Simulation summary

| Formula | System | Theory | Remark | Result |
|---|---|---|---|---|
| chromium at the [1-10] tilt Σ3 (112) symmetric coincidence-site-lattice grain boundary in BCC Mo | one solute atom per 0.73 nm² | DFT-PBEsol | only its sign in r2SCAN was checked against measurements | free-surface minus interface segregation energy per solute atom (Rice-Wang, negative = embrittling), with the most stable site on either fracture surface 0.20 eV |
| Ar at the [001] Σ13 (320) symmetric tilt grain boundary in fcc Cu | one solute atom per 0.69 nm² | RPBE | only its sign in r2SCAN was checked against measurements | free-surface minus interface segregation energy per solute atom (Rice-Wang, negative = embrittling), with the solute at its as-cleaved surface site -4.06 eV |
| zinc atom replacing aluminum at the Σ3 [1-10](112) symmetric tilt grain boundary in RhAl of CsCl type | one solute atom per 0.87 nm² | DFT-r2SCAN | not checked against measurements | free-surface minus interface segregation energy per solute atom (Rice-Wang, negative = embrittling), with the most stable site on either fracture surface -0.02 eV; work of separation with solute minus that without, per area (solute at the most stable site of either fracture surface) 0.00 J/m²; free-surface segregation energy ΔE_seg^FS in RhAl, relative to the solute on a substitutional bulk site, for the most stable site on either fracture surface (negative = segregation favored) -0.03 eV |